Simulation summary

[r2SCAN meta-GGA] amorphous In-Ga-Zn-O (In:Ga:Zn = 3:1:2), O atom (bonded to 3 In; 3.24 Å from the defect) at interstitial H (charge +1; as a hydroxyl; nearest metals In at 2.4 Å, In at 2.6 Å, In at 2.8 Å, In at 2.9 Å and In at 3.4 Å) (remark: such values missed their lab check; a learned potential made the glass): quadrupole coupling C_Q of ¹⁷O = 4.89 MHz, field-gradient asymmetry η = 0.46
[r2SCAN meta-GGA] amorphous In-Zn mixed oxide with a molar In-to-Zn ratio of 1:3, O atom (bonded to 2 In and 2 Zn; 2.85 Å from the defect) at interstitial H (charge -1; as H on metal; nearest metals Zn at 1.6 Å, Zn at 1.9 Å, In at 2.9 Å, Zn at 3.0 Å and Zn at 3.0 Å) (remark: such values missed their lab check; a learned potential made the glass; usually not the lowest form at this charge; the sign means little, as η is near 1): quadrupole coupling C_Q of ¹⁷O = -1.85 MHz, field-gradient asymmetry η = 0.93
[HSE06 on r²SCAN geometries] melt-quenched amorphous InGaZnO4 (quench rate 3 K/ps), O atom (bonded to 3 Ga; 3.99 Å from the defect) at interstitial H (charge +1; as a hydroxyl; nearest metals Ga at 2.5 Å, Ga at 2.6 Å, In at 2.6 Å, In at 2.7 Å and In at 2.7 Å) (remark: such values missed their lab check; a learned potential made the glass): quadrupole coupling C_Q of ¹⁷O = 5.55 MHz
[HSE06 on r²SCAN geometries] amorphous In-Ga-Zn-O (In:Ga:Zn = 2:1:1), O atom (bonded to 1 In and 3 Zn; 2.85 Å from the defect) at an O vacancy holding one H (charge -1; as H on metal; the missing O was bonded to 2 In and 1 Ga; nearest metals Ga at 1.5 Å, In at 1.7 Å, In at 2.3 Å, Ga at 3.8 Å and In at 3.9 Å) (remark: such values missed their lab check; a learned potential made the glass; metals trap two of the electrons, and in HSE06 such forms are almost never as stable as charge +1): quadrupole coupling C_Q of ¹⁷O = 3.62 MHz
[HSE06 on r²SCAN geometries] amorphous In-Ga-Zn-O (In:Ga:Zn = 2:2:1), O atom (bonded to 3 In and 1 Zn; 3.79 Å from the defect) at interstitial H (charge +1; as a hydroxyl; nearest metals In at 2.4 Å, In at 2.6 Å, Ga at 2.7 Å, In at 3.1 Å and In at 3.3 Å) (remark: such values missed their lab check; a learned potential made the glass; includes a lasting rearrangement of the glass): quadrupole coupling C_Q of ¹⁷O = -1.87 MHz
[r2SCAN meta-GGA] amorphous In-Ga-Zn oxide (In:Ga:Zn = 1:1:2), O atom (neighbours Ga at 1.91 Å (which has 5 O), Zn at 2.08 Å (4 O), Zn at 2.09 Å (4 O), In at 2.21 Å (6 O); 2.25 Å from the defect) at an O vacancy (charge +2; the missing O was bonded to 1 In, 1 Ga and 2 Zn; nearest metals Zn at 1.7 Å, In at 2.3 Å, Ga at 2.5 Å, Zn at 3.1 Å and Zn at 3.3 Å) (remark: such values missed their lab check; a learned potential made the glass; includes a lasting rearrangement of the glass): quadrupole coupling C_Q of ¹⁷O = -1.76 MHz, field-gradient asymmetry η = 0.52
[r2SCAN meta-GGA] amorphous In-Ga-Zn-O (In:Ga:Zn = 1:2:1), O atom (bonded to 1 Ga and 2 Zn; 3.43 Å from the defect) at an O vacancy (charge 0; the missing O was bonded to 1 Ga and 3 Zn; nearest metals Zn at 1.5 Å, Zn at 1.6 Å, Zn at 1.6 Å, Ga at 2.7 Å and In at 3.5 Å) (remark: such values missed their lab check; a learned potential made the glass): quadrupole coupling C_Q of ¹⁷O = 3.44 MHz, field-gradient asymmetry η = 0.74
[HSE06 on r²SCAN geometries] amorphous In-Ga-Zn-O (In:Ga:Zn = 4:1:1), O atom (bonded to 3 In; to 3 In and 1 Zn without the defect; 1.48 Å from the defect) at interstitial H (charge +1; as a hydroxyl; nearest metals Zn at 2.3 Å, In at 2.6 Å, Ga at 2.7 Å, In at 2.7 Å and In at 2.9 Å) (remark: such values missed their lab check; a learned potential made the glass; includes a lasting rearrangement of the glass; the sign means little, as η is near 1): quadrupole coupling C_Q of ¹⁷O = 4.06 MHz
[HSE06 on r²SCAN geometries] amorphous In-Ga mixed oxide with a molar In-to-Ga ratio of 1:5, O atom (bonded to 3 Ga; 3.76 Å from the defect) at interstitial H (charge -1; as a hydroxyl; nearest metals Ga at 2.4 Å, Ga at 2.7 Å, In at 2.7 Å, Ga at 2.9 Å and Ga at 3.6 Å) (remark: such values missed their lab check; a learned potential made the glass; metals trap two of the electrons, and in HSE06 such forms are almost never as stable as charge +1; includes a lasting rearrangement of the glass): quadrupole coupling C_Q of ¹⁷O = 5.38 MHz
[HSE06 on r²SCAN geometries] amorphous In-Zn mixed oxide with a molar In-to-Zn ratio of 1:2, O atom (bonded to 2 In and 2 Zn; 3.90 Å from the defect) at interstitial H (charge +1; as a hydroxyl; nearest metals Zn at 2.4 Å, Zn at 2.6 Å, Zn at 2.6 Å, Zn at 2.6 Å and Zn at 2.7 Å) (remark: such values missed their lab check; a learned potential made the glass; the structure isn't a minimum in HSE06): quadrupole coupling C_Q of ¹⁷O = 2.21 MHz
[r2SCAN meta-GGA] amorphous Ga-Zn mixed oxide with a molar Ga-to-Zn ratio of 1:1, O atom (bonded to 2 Ga and 1 Zn; to 1 Ga and 2 Zn without the defect; 1.85 Å from the defect) at an O vacancy (charge 0; the missing O was bonded to 2 Ga and 1 Zn; nearest metals Ga at 1.4 Å, Zn at 1.8 Å, Ga at 2.1 Å, Ga at 3.3 Å and Zn at 3.3 Å) (remark: such values missed their lab check; a learned potential made the glass): quadrupole coupling C_Q of ¹⁷O = 4.00 MHz, field-gradient asymmetry η = 0.07
[r2SCAN meta-GGA] amorphous In-Ga-Zn-O (In:Ga:Zn = 4:2:3), O atom (bonded to 3 In and 1 Zn; 3.24 Å from the defect) at interstitial H (charge -1; as H on metal; nearest metals In at 1.9 Å, In at 1.9 Å, Ga at 2.8 Å, Ga at 2.9 Å and In at 3.2 Å) (remark: such values missed their lab check; a learned potential made the glass; usually not the lowest form at this charge): quadrupole coupling C_Q of ¹⁷O = 4.22 MHz, field-gradient asymmetry η = 0.51
[r2SCAN meta-GGA] amorphous In-Ga mixed oxide with a molar In-to-Ga ratio of 2:1, O atom (bonded to 4 In at 2.17 to 2.22 Å), quenched structure 2, no defects (remark: such values missed their lab check; a learned potential made the glass): quadrupole coupling C_Q of ¹⁷O = 2.09 MHz, field-gradient asymmetry η = 0.66
[r2SCAN meta-GGA] amorphous In2O3 (a-In2O3), O atom (bonded to 4 In; 3.62 Å from the defect) at interstitial H (charge +1; as a hydroxyl; nearest metals In at 2.7 Å, In at 2.7 Å, In at 2.8 Å, In at 3.1 Å and In at 3.3 Å) (remark: such values missed their lab check; a learned potential made the glass; includes a lasting rearrangement of the glass): quadrupole coupling C_Q of ¹⁷O = -2.23 MHz, field-gradient asymmetry η = 0.03
[HSE06 on r²SCAN geometries] amorphous In-Ga-Zn-O (In:Ga:Zn = 1:3:2), O atom (bonded to 2 Ga and 1 Zn at 1.84 to 1.96 Å), quenched structure 2, no defects (remark: such values missed their lab check; a learned potential made the glass): quadrupole coupling C_Q of ¹⁷O = 5.72 MHz
[r2SCAN meta-GGA] amorphous In-Ga mixed oxide with a molar In-to-Ga ratio of 3:1, O atom (bonded to 4 In at 2.11 to 2.34 Å), quenched structure 3, no defects (remark: such values missed their lab check; a learned potential made the glass): quadrupole coupling C_Q of ¹⁷O = 1.51 MHz, field-gradient asymmetry η = 0.42
[HSE06 on r²SCAN geometries] amorphous Ga2O3, O atom (bonded to 3 Ga; 3.78 Å from the defect) at an O vacancy holding one H (charge -1; as H on metal; the missing O was bonded to 3 Ga; nearest metals Ga at 1.3 Å, Ga at 1.6 Å, Ga at 2.6 Å, Ga at 3.5 Å and Ga at 3.5 Å) (remark: such values missed their lab check; a learned potential made the glass; metals trap two of the electrons, and in HSE06 such forms are almost never as stable as charge +1): quadrupole coupling C_Q of ¹⁷O = 5.13 MHz
[r2SCAN meta-GGA] amorphous In-Ga-Zn-O (In:Ga:Zn = 5:1:6), O atom (bonded to 2 In and 2 Zn; 2.80 Å from the defect) at an O vacancy (charge +2; the missing O was bonded to 2 In and 2 Zn; nearest metals Zn at 2.3 Å, In at 2.4 Å, Zn at 2.5 Å, In at 2.6 Å and Zn at 3.0 Å) (remark: such values missed their lab check; a learned potential made the glass): quadrupole coupling C_Q of ¹⁷O = -2.09 MHz, field-gradient asymmetry η = 0.49
[LAK on r²SCAN geometries] amorphous In-Ga mixed oxide with a molar In-to-Ga ratio of 1:1, O atom (bonded to 1 In and 2 Ga; 1.89 Å from the defect) at interstitial H (charge +1; as a hydroxyl; nearest metals In at 2.7 Å, In at 2.7 Å, Ga at 2.8 Å, In at 2.8 Å and In at 2.9 Å) (remark: such values missed their lab check; a learned potential made the glass; includes a lasting rearrangement of the glass): quadrupole coupling C_Q of ¹⁷O = 4.39 MHz
[r²SCAN with semicore states] amorphous In-Ga-Zn-O (In:Ga:Zn = 5:1:3), O atom (bonded to 3 In and 1 Ga at 1.85 to 2.40 Å), quenched structure 1, no defects (remark: such values missed their lab check; a learned potential made the glass): quadrupole coupling C_Q of ¹⁷O = 2.56 MHz
[HSE06 on r²SCAN geometries] amorphous Ga-Zn oxide (Ga:Zn = 2:1), O atom (of a hydroxyl; neighbours Zn at 1.94 Å (which has 4 O), Zn at 2.03 Å (3 O), Zn at 2.10 Å (4 O); H at 0.984 Å; 0.98 Å from the defect) at interstitial H (charge -1; as a hydroxyl; nearest metals Zn at 2.6 Å, Zn at 2.6 Å, Zn at 2.6 Å, Zn at 2.7 Å and Zn at 2.7 Å) (remark: such values missed their lab check; a learned potential made the glass; metals trap two of the electrons, and in HSE06 such forms are almost never as stable as charge +1; includes a lasting rearrangement of the glass): quadrupole coupling C_Q of ¹⁷O = -6.00 MHz, field-gradient asymmetry η = 0.28
[r2SCAN meta-GGA] amorphous In-Ga-Zn-O (In:Ga:Zn = 1:4:1), O atom (bonded to 4 Ga; to 3 Ga without the defect; 2.64 Å from the defect) at an O vacancy holding one H (charge -1; as H on metal; the missing O was bonded to 3 Ga; nearest metals Ga at 1.5 Å, Ga at 1.6 Å, Ga at 2.1 Å, Ga at 2.7 Å and Ga at 3.4 Å) (remark: such values missed their lab check; a learned potential made the glass; metals trap two of the electrons, and in HSE06 such forms are almost never as stable as charge +1): quadrupole coupling C_Q of ¹⁷O = 2.42 MHz, field-gradient asymmetry η = 0.57
[LAK on r²SCAN geometries] amorphous In-Ga-Zn-O (In:Ga:Zn = 10:1:1), O atom (bonded to 2 In and 1 Ga at 1.88 to 2.07 Å), quenched structure 4, no defects (remark: such values missed their lab check; a learned potential made the glass): quadrupole coupling C_Q of ¹⁷O = 5.85 MHz
[LAK on r²SCAN geometries] amorphous In-Zn oxide (In:Zn = 1:5), O atom (bonded to 1 In and 3 Zn; 3.53 Å from the defect) at interstitial H (charge -1; as H on metal; nearest metals Zn at 1.7 Å, Zn at 1.9 Å, Zn at 2.3 Å, Zn at 2.6 Å and Zn at 3.1 Å) (remark: such values missed their lab check; a learned potential made the glass; usually not the lowest form at this charge): quadrupole coupling C_Q of ¹⁷O = -1.84 MHz